a parallel bilayer of WSi2N4 with its upper layer shifted 1/6 of the cell's long diagonal from AbBcBbA AbBcBbA stacking (under a vertical pressure of 4 GPa, sites lettered from the bottom, anions in capitals, AbBcBbA BcCaCcB is at 1/3) was studied in r2SCAN+rVV10 (remark: not checked against measurements), where its energy (enthalpy) relative to AbBcBbA BcCaCcB stacking equals 79.94 meV per unit cell, its interlayer distance between facing atomic planes equals 2.949 Å and its Δφ (electrostatic potential in vacuum, above minus below) equals 60.7 mV.